Computed values

## Al6N5P (Cm)
r2SCAN+D3(BJ) results
effective mass of electrons: 0.30 m_0

## ferroelectric LiNbO3 (R3c), under uniaxial strain of +2% in the [11-20] direction
PET-MAD-S 1.6+D3(BJ) (machine-learned potential) results
E_strained − E_unstrained: 2.103 meV atom⁻¹
stress along the uniaxial loading direction (positive for tension): 3.257 GPa